Calculated properties

compound, symmetry, case, method, remark, result
HfNbC, R3m, -, SOGGA, -, formation energy -0.61 eV per atom
Al2YS3, P-3m1, -, RPA@r2SCAN, doubtful: it includes the strain energy of another functional's geometry, formation energy -1.18 eV per atom
LaHI2, R3m, -, optB88-vdW, without LO-TO splitting, maximum zone-center phonon frequency (no LO-TO splitting) 878 cm-1
AlMg2Ca3, P4/mmm, -, HSE06 hybrid DFT, -, mean atomic volume 29.5 Å^3/atom
Zr2Fe2Al, Immm, -1.5% uniaxial strain along [100], r2SCAN meta-GGA, -, a-axis lattice constant 4.018 angstrom; b-axis length 5.174 angstrom; c-axis lattice parameter 7.718 angstrom; D_calc 6.646 g/cc; avg. NN distance rNN 2.431 angstrom; distance from aluminum to the closest atom in its first coordination shell 2.526 angstrom
MnTi7Ge4, C2/m, "(001) biaxial strain, ε = +1.6%", OFR2, -, average DOS within approximately ±0.4 eV of the Fermi level 0.736 states/eV per atom
SnPb5Te6, C2/m, "(100) biaxial strain, ε = +1.5%", r2SCAN meta-GGA, -, elastic strain energy 2.976 meV per atom; average of the two in-plane principal stresses (tension taken as positive) 0.911 GPa
V2SSe2Te, P3m1, -, r2SCAN+D3(BJ), -, mean atomic volume 21.2 Å^3/atom
LaPdGe2Si, I4mm, +1% biaxial strain in the (100) plane, OFR2, -, average DOS within approximately ±0.2 eV of the Fermi level 0.255 states/eV per atom; average of the two in-plane principal stresses (tension taken as positive) 1.036 GPa
GaCd2AgSe2S2, Fmm2, -, DFT-LDA, -, "VRH shear modulus G 19.12 GPa; Young's modulus E in the Hill approximation 52.24 GPa; ω_max(Γ) of the simulation cell 328.9 cm-1; Poisson's ratio (Voigt–Reuss–Hill average) 0.366; speed of sound (longitudinal, polycrystalline) 4.088 km/s; vt (polycrystal) 1.879 km/s"
Al2S2Se, I41md, -, PET-MAD-S 1.6 (machine-learned potential), -, VRH shear modulus G 22.53 GPa; Young's modulus E in the Hill approximation 54.62 GPa; elastic constant C11 78.57 GPa; elastic constant C12 12.46 GPa; elastic constant C13 13.36 GPa; elastic constant C33 53.46 GPa
NbKO3, R-3, -, DFT (PBEsol), -, calculated energy gap 3.97 eV
WOCl4, I4, "+1% equibiaxial strain in (001), other strain components zero", HSEsol, -, calculated minimum direct band gap 2.979 eV
Ag4PtPdY6, I4/mmm, -, AM05, -, average DOS within approximately ±0.4 eV of the Fermi level 0.759 states/eV per atom
Ni2TiLaGe2, P-3m1, -, MACE-MPA-0 (machine-learned potential), -, lowest q = 0 optical phonon frequency ν_opt (minus sign if imaginary) 95.31 cm-1
ZnNi4Sc, F-43m, -, HSE06 hybrid DFT, -, average DOS within approximately ±0.2 eV of the Fermi level 0.391 states/eV per atom